Q: What does HSE give for Ga₄ZnGeSi₃O₁₅ (space group P2₁/m)?
A: The computed band gap is 4.23 eV.

Q: What does r²SCAN give for HfLuBa₂HO₅ (space group Cmcm)?
A: The density is 7.84 g/cm³, the energy above competing phases is 25 meV/atom and the cohesive energy is 6.27 eV/atom.